Simulation summary

At the GFN1-xTB (tight binding) level, Al₆P₅As (space group #146) shows a lowest ω_opt(Γ) (< 0 if imaginary) of 83.66 cm^-1.
According to PET-MAD-S 1.6 (machine-learned potential), MoSiC2 (space group P3m1) (+1.5% biaxial strain in the (11-20) plane) has a volume per atom of 12 A^3/atom.